First-principles data

Crystal, System, Functional, Remark, Result
2H-MoSe2 (space group P63/mmc) doped with 2.0×10²¹ cm⁻³ rhenium occupying 12.5% of the molybdenum sites, "layered bulk, periodic dopants (q = 0), undoped r2SCAN+rVV10 cell, w/o SOC", TASK on r2SCAN+rVV10 geometries, not checked against measurements, rigid-band Fermi level above the CBM of the pristine host at the same electron density 0.162 eV; density of states at EF with the host bands unperturbed and EF shifted to give the same electron concentration 2e+22 per eV per cm³
As-site-doped GaAs (F-43m) with 3.4×10²⁰ S atoms per cm³ (1.56% of that sublattice), "neutral dopants in a periodic supercell, undoped r2SCAN lattice parameters, without SOC", LAK on r2SCAN geometries, not checked against measurements; the sampled k-points may miss some valleys, "Fermi level position above the CBM (pristine host, same electron density, compensating jellium) 0.479 eV"